First-principles data

## rhombohedral Ga4AlAsBi4 (space group R3m)
DFT (PBEsol) results
remark: metallic, and in good metals electrons carry most of the heat; the lattice part leaves out scattering by electrons, so may be too high
lowest optical phonon at the zone centre (negative if imaginary): 23.70 cm⁻¹
mean lattice thermal conductivity at 300 K: 5.728 W/(m K)
lattice thermal conductivity across the c axis at 300 K: 6.211 W/(m K)